Computed values

With r²SCAN+U, we obtain for Ba3Hf2MoO9 (C2/m, #12) an electron occupation of the 2p subshell per oxygen atom of 5.1 and a barycentre of the filled part of the O 2p band referenced to the valence band edge E_v of -3.25 eV.

Calculations on Ba2InGa4Ge3 (P-4m2, #115) with r2SCAN yield an electron occupation of the 5p subshell per barium atom of 5.9, an occupied Ba 5p band centre relative to E_F of -14.23 eV, an electron occupation of the 5s subshell per indium atom of 1.2, an occupied In 5s band centre relative to E_F of -5.79 eV, an electron occupation of the 5p subshell per indium atom of 2.1 and an occupied In 5p band centre relative to E_F of -3.63 eV.

With r2SCAN, we obtain for NiRhPtAl (I-4m2, #119) an electron occupation of the 3p subshell per aluminum atom of 2.2 and an occupied Al 3p band centre relative to E_F of -4.35 eV.

Calculations on RaAl2O4 (P6322) with r2SCAN yield an electron occupation of the 3p subshell per aluminum atom of 0.7, a barycentre of the filled part of the Al 3p band referenced to the valence band edge E_v of -2.90 eV, an electron occupation of the 2p subshell per oxygen atom of 5.3 and a barycentre of the filled part of the O 2p band referenced to the valence band edge E_v of -1.83 eV.

With r2SCAN, we obtain for Ti2Zn5Si (Pbam, #55) an electron occupation of the 3d subshell per titanium atom of 3.5, an occupied Ti 3d band centre relative to E_F of -1.67 eV, an electron occupation of the 3d subshell per zinc atom of 9.9, an occupied Zn 3d band centre relative to E_F of -7.56 eV, an electron occupation of the 3p subshell per silicon atom of 3.5 and an occupied Si 3p band centre relative to E_F of -3.70 eV.

With r2SCAN, we obtain for LaPtCuSi2 (I-4m2) an electron occupation of the 3d subshell per copper atom of 9.7, an occupied Cu 3d band centre relative to E_F of -3.38 eV, an electron occupation of the 3p subshell per silicon atom of 3.0 and an occupied Si 3p band centre relative to E_F of -3.55 eV.

Calculations on Cu6I5Cl (P3m1, #156) with r²SCAN+rVV10 yield an electron occupation of the 3d subshell per copper atom of 9.9, a barycentre of the filled part of the Cu 3d band referenced to the valence band edge E_v of -1.80 eV, an electron occupation of the 5p subshell per iodine atom of 5.4, a barycentre of the filled part of the I 5p band referenced to the valence band edge E_v of -3.59 eV, an electron occupation of the 3p subshell per chlorine atom of 5.6 and a barycentre of the filled part of the Cl 3p band referenced to the valence band edge E_v of -5.01 eV.

Calculations on Ba2Sn (Fm-3m, #225) with r2SCAN yield an electron occupation of the 5p subshell per barium atom of 6.0, a barycentre of the filled part of the Ba 5p band referenced to the valence band edge E_v of -14.18 eV, an electron occupation of the 5s subshell per tin atom of 1.7, a barycentre of the filled part of the Sn 5s band referenced to the valence band edge E_v of -6.10 eV, an electron occupation of the 5p subshell per tin atom of 4.5 and a barycentre of the filled part of the Sn 5p band referenced to the valence band edge E_v of -0.74 eV.

Calculations on Y6Sn2SbTe3 (C2/m) with r²SCAN+rVV10 yield an electron occupation of the 5s subshell per antimony atom of 1.5, an occupied Sb 5s band centre relative to E_F of -9.79 eV, an electron occupation of the 5p subshell per antimony atom of 3.9, an occupied Sb 5p band centre relative to E_F of -2.84 eV, an electron occupation of the 5s subshell per tellurium atom of 1.7 and an occupied Te 5s band centre relative to E_F of -12.41 eV.

Calculations on Sr2LaMoO6 (C2/m) with r²SCAN+U yield an electron occupation of the 5d subshell per lanthanum atom of 1.3, a barycentre of the filled part of the La 5d band referenced to the valence band edge E_v of -3.72 eV, an electron occupation of the 4f subshell per lanthanum atom of 0.3, a barycentre of the filled part of the La 4f band referenced to the valence band edge E_v of -2.68 eV, an electron occupation of the 4d subshell per molybdenum atom of 3.5 and a barycentre of the filled part of the Mo 4d band referenced to the valence band edge E_v of -4.65 eV.

Calculations on AsP3 (Pm, #6) with r²SCAN+rVV10 yield an electron occupation of the 4s subshell per arsenic atom of 1.7, a barycentre of the filled part of the As 4s band referenced to the valence band edge E_v of -10.71 eV, an electron occupation of the 4p subshell per arsenic atom of 3.2, a barycentre of the filled part of the As 4p band referenced to the valence band edge E_v of -4.09 eV, an electron occupation of the 3p subshell per phosphorus atom of 3.3 and a barycentre of the filled part of the P 3p band referenced to the valence band edge E_v of -4.15 eV.

Calculations on C12H12N6O4 (P-1, #2) with r²SCAN+rVV10 yield an electron occupation of the 2p subshell per carbon atom of 2.7, a barycentre of the filled part of the C 2p band referenced to the valence band edge E_v of -4.73 eV, an electron occupation of the 1s subshell per hydrogen atom of 0.7, a barycentre of the filled part of the H 1s band referenced to the valence band edge E_v of -5.00 eV, an electron occupation of the 2p subshell per oxygen atom of 4.5 and a barycentre of the filled part of the O 2p band referenced to the valence band edge E_v of -3.41 eV.